## an O vacancy with added N near the interface of SiO2 on the polar faces of 4H-SiC, 0.7 Å into the amorphous SiO2 from interface 2, the C face, (000-1), of 4H-SiC against SiO2
TASK results
remark: one site in one model; shallow levels aren't counted
stable charge state in the p-type limit (E_F at the top of the 4H-SiC valence band): 1 e
stable charge state for E_F at the 4H-SiC conduction band minimum: -1 e